When K2NaBiF6 [P4/mmm] is calculated with GGA-PBEsol, the D_calc is 3.764 g/cm3, the average nearest-neighbor distance is 2.332 angstrom, the unit-cell edge length a is 4.492 angstrom, the unit-cell parameter c is 9.274 angstrom and the avg. NN distance at the K site (17 neighbors) is 3.330 angstrom.

When Y2GaPb2As [Amm2] is calculated with GGA-PBE, the D_calc is 7.900 g/cm3, the average nearest-neighbor distance is 2.996 angstrom, the unit-cell edge length a is 6.302 angstrom, the lattice parameter b is 4.521 angstrom, the unit-cell parameter c is 10.87 angstrom and the avg. NN distance at the Pb site (10 neighbors) is 3.254 angstrom.

When Rh2AuAg [P2/m] is calculated with GGA-PBEsol, the D_calc is 14.07 g/cm3, the average nearest-neighbor distance is 2.758 angstrom, the unit-cell edge length a is 4.792 angstrom, the lattice parameter b is 2.758 angstrom, the unit-cell parameter c is 4.835 angstrom and the ∠(a, c) of the conventional cell is 109.5 °.

We ran GGA-PBEsol on Dy2CF2 [P-3m1] and found that its D_calc is 8.557 g/cm3, its average nearest-neighbor distance is 2.384 angstrom, its unit-cell edge length a is 3.617 angstrom, its unit-cell parameter c is 6.422 angstrom and its avg. NN distance at the Dy site (7 neighbors) is 2.450 angstrom.

We ran r2SCAN meta-GGA on Hf2N2Se [P-3m1] and found that its D_calc is 10.37 g/cm3, its average nearest-neighbor distance is 2.277 angstrom, its unit-cell edge length a is 3.601 angstrom, its unit-cell parameter c is 6.614 angstrom and its avg. NN distance at the Se site (12 neighbors) is 3.053 angstrom.

We ran r2SCAN meta-GGA on La2BiAlO6 [P4/mmm] and found that its D_calc is 7.178 g/cm3, its average nearest-neighbor distance is 2.122 angstrom, its unit-cell edge length a is 4.179 angstrom, its unit-cell parameter c is 8.078 angstrom and its avg. NN distance at the Bi site (6 neighbors) is 2.151 angstrom.

When ZrNF [F-43m] (+0.5% uniaxial strain along [001]) is calculated with GGA-PBEsol, the D_calc is 6.011 g/cm3, the average nearest-neighbor distance is 2.234 angstrom, the d_min(F–first shell) is 2.234 angstrom, the longest F–X distance (X = first-shell neighbor) is 2.234 angstrom and the average lateral strain is -0.094 %.

In the lab, V3Ga (A15 (Cr3Si type), Pm-3n) shows a density of 6.6 g/cm³. When V3Ga [Cmmm] is calculated with GGA-PBE, the D_calc is 6.618 g/cm3, the average nearest-neighbor distance is 2.615 angstrom, the unit-cell edge length a is 3.180 angstrom, the unit-cell parameter c is 8.435 angstrom and the shortest interatomic distance involving Ga is 2.619 angstrom.

We ran GGA-PBEsol on IrCoCuAl [F-43m] and found that its D_calc is 11.59 g/cm3, its average nearest-neighbor distance is 2.515 angstrom, its unit-cell edge length a is 5.807 angstrom and its avg. NN distance at the Ir site (8 neighbors) is 2.515 angstrom.

We ran GGA-PBEsol on SrCaTa2O6 [I-42m] and found that its D_calc is 7.703 g/cm3, its average nearest-neighbor distance is 2.127 angstrom, its unit-cell edge length a is 5.595 angstrom, its unit-cell parameter c is 8.065 angstrom and its avg. NN distance at the Ta site (6 neighbors) is 2.016 angstrom.

As measured, unstrained ZnCr2O4 (Fd-3m) has a density of 5290 kg/m³, or 5.29 g/cm³. When spinel ZnCr2O4 (+1.2% biaxial strain in the (001) plane) is calculated with GGA-PBEsol (remark: not the ground state), the D_calc is 5.364 g/cm3, the average nearest-neighbor distance is 1.979 angstrom, the d_min(Zn–first shell) is 1.979 angstrom, the longest Zn–X distance (X = first-shell neighbor) is 1.979 angstrom and the strain along the (001) plane normal is -1.355 %.

When SnNbS4 [P3m1] is calculated with r²SCAN+D3(BJ), the D_calc is 4.420 g/cm3, the average nearest-neighbor distance is 2.517 angstrom, the unit-cell edge length a is 3.521 angstrom, the unit-cell parameter c is 11.89 angstrom and the avg. NN distance at the Nb site (6 neighbors) is 2.502 angstrom.